With transition-state theory on rev-vdW-DF2//r2SCAN+rVV10, we obtain for (dimethylamino)trimethylsilane adsorbed on Si(100)-(2×1) surface with one OH and one H per dimer and all OH groups aligned on one side of the row (lateral cell area 1.18 nm², under 10 Pa of gas) (remark: not checked against measurements) a log10 of the equilibrium site occupancy (fraction of sites) by the intact molecule at 250 °C, neglecting reactions of -6.6.
With unimolecular rate theory on r2SCAN-D4//PBE0-D3(BJ), we obtain for gaseous NbF5 (10 Pa in N2 carrier gas at 100 Pa) (remark: the same calculation in ωB97M-V missed its lab check on main-group rates; faster routes may be missing) an upper-limit log10 k_tot (k_tot in s⁻¹), single-step unimolecular dissociation, all channels, 100 °C of -57.1, an upper-limit log10 k_tot (k_tot in s⁻¹), single-step unimolecular dissociation, all channels, 200 °C of -41.2, an upper-limit log10 k_tot (k_tot in s⁻¹), single-step unimolecular dissociation, all channels, 300 °C of -30.9 and an upper-limit log10 k_tot (k_tot in s⁻¹), single-step unimolecular dissociation, all channels, 400 °C of -23.7.